Computed values

[HSE06-D3(BJ)//r2SCAN+rVV10] silicon (100) surface, 2×1 dimer reconstruction, with one chlorine atom on each dimer atom, Ge2H6 adsorbed, 1.18 nm² cell (remark: not checked against measurements): molecular adsorption energy (negative if bound) = -0.32 eV
[HSE06-D3(BJ)//r2SCAN+rVV10] amorphous SiO2 surface bearing 4.1 OH groups per nm², MoF6 adsorbed on a full inhibitor layer of ethanol (bound by EtOH + OH* → C2H5O* + H2O; 3.4 per nm²), 1.45 nm² cell (remark: not checked against measurements; one patch of a glass that a learned potential made; the slab has a lower form): molecular adsorption energy (negative if bound) = -0.41 eV